Calculated properties

trigonal ordered Cd0.5Zn0.5Se0.5Te0.5 (space group P3m1), -1.5% biaxial strain in the (10-10) plane by Stillinger-Weber (force field) => E_strained − E_unstrained 4.033 meV atom⁻¹, average in-plane stress (tensile positive) -1.565 GPa
pyrochlore Y2Mn2O7, -2.25% uniaxial strain along [001] by PET-OMat-S+D3(BJ) (machine-learned potential) => E_strained − E_unstrained 4.818 meV atom⁻¹, σ_uniaxial (tensile > 0) -6.057 GPa